DFT results

Co3MnTa2 (R-3m) by the RPA on formation and cohesion (on r2SCAN's orbitals) -> RPA atomization energy per atom 5.38 eV per atom
CaHf2N4Zr (P6_3/mmc) by the RPA on formation and cohesion (on r2SCAN's orbitals) -> RPA atomization energy per atom 6.70 eV per atom